Crystal & Space group & System & Method & Result \\
\hline
HfPt8 & No. 139 & neutral platinum monovacancy (V_Pt) (next to 1 Hf and 11 Pt), 27-atom cell & HSE06 & density of states within about 0.4 eV of the Fermi energy 0.622 states/eV per atom \\
Ba3CaMg & No. 63 & neutral calcium-on-barium antisite defect (Ca_Ba) (4-fold site), 30-atom cell & PBEsol & density of states within about 0.4 eV of the Fermi energy 1.398 states/eV per atom \\
Ti2V5W5 & No. 156 & manganese replacing vanadium (Mn_V) (next to 2 Ti, 3 V and 9 W), 1 in 15 & WC & density of states within about 0.4 eV of the Fermi energy 1.139 states/eV per atom \\
Hf2GaAl3 & No. 166 & scandium replacing hafnium (Sc_Hf), 1 in 8 & LDA & density of states within about 0.4 eV of the Fermi energy 0.376 states/eV per atom \\
La2Rh3Ge & No. 166 & indium replacing germanium (In_Ge), 1 in 4 & PBEsol & density of states within about 0.4 eV of the Fermi energy 0.527 states/eV per atom \\
Ti5TaIr2 & No. 115 & - & HSE12 & density of states within about 0.4 eV of the Fermi energy 0.572 states/eV per atom \\
CaLaPt4 & No. 216 & - & HSE12 & density of states within about 0.4 eV of the Fermi energy 0.485 states/eV per atom \\
A15 Mo3Ge & - & rhodium replacing molybdenum (Rh_Mo), 1 in 24 & r2SCAN+SOC & density of states within about 0.4 eV of the Fermi energy 0.534 states/eV per atom \\
Fe6Co3Pt4Ni3 & No. 65 & - & LDA & density of states within about 0.4 eV of the Fermi energy 0.966 states/eV per atom; spin polarization near EF -43.56 %; highest spin moment of any atom 2.774 μ_B \\
BaZnGa & No. 62 & - & vdW-DF-cx & density of states within about 0.4 eV of the Fermi energy 0.642 states/eV per atom \\
Ti2AlC MAX phase & No. 194 & tungsten replacing titanium (W_Ti), 1 in 16 & r2SCAN & density of states within about 0.4 eV of the Fermi energy 0.374 states/eV per atom \\
Ta7NbN4 & No. 156 & neutral tantalum monovacancy (V_Ta) (site 5 of 7), 48-atom cell & HISS & density of states within about 0.4 eV of the Fermi energy 0.335 states/eV per atom \\